At the HSE06 level, a neutral Se_S center (next to 4 Mg) in trigonal Mg3Cd3S2Se4 (space group P3m1, trigonal) (36-atom cell, μ_i = μ_i(pure element)) shows a defect formation enthalpy ΔH_f of 0.23 eV.
At the GGA-PBEsol level, a neutral V_P center (next to 1 Al, 2 Ga and 1 P) in monoclinic ordered Ga0.5Al0.5P (space group P21/m, monoclinic) (32-atom cell, μ_i = μ_i(pure element)) shows a defect formation enthalpy ΔH_f of 2.43 eV.
At the GGA-PBEsol level, a neutral N_C center (next to 6 Ti) in trigonal HfTi2C2N (space group P3m1, trigonal) (54-atom cell, μ_i = μ_i(pure element)) shows a defect formation enthalpy ΔH_f of -1.91 eV.
At the BEEF-vdW level, a neutral N_C center in trigonal Hf2Nb4CN5 (space group P3m1, trigonal) (48-atom cell, μ_i = μ_i(pure element)) (remark: doubtful: it includes the strain energy of another functional's geometry) shows a defect formation enthalpy ΔH_f of -1.40 eV.
According to SCAN, a neutral C_i center in cubic Mg3Ni2Ga (space group Fd-3m, cubic) (24-atom cell, μ_i = μ_i(pure element)) (remark: doubtful: it includes the strain energy of another functional's geometry) has a defect formation enthalpy ΔH_f of 2.20 eV.
According to HSE06, a neutral Co_Fe center (next to 8 Co) in monoclinic Fe5Co7Pt2 (space group C2/m, monoclinic) (28-atom cell, μ_i = μ_i(pure element)) (remark: doubtful: it includes the strain energy of another functional's geometry) has a defect formation enthalpy ΔH_f of 0.43 eV.
According to r²SCAN, a neutral O_i center in tetragonal BaTi2Nb2O6 (space group P4/mmm, tetragonal) (33-atom cell, μ_i = μ_i(pure element)) has a defect formation enthalpy ΔH_f of -3.78 eV.
At the GGA-PBEsol level, a neutral Nb_i center in monoclinic Ta2Nb3C4 (space group C2/m, monoclinic) (27-atom cell, μ_i = μ_i(pure element)) shows a defect formation enthalpy ΔH_f of 7.17 eV.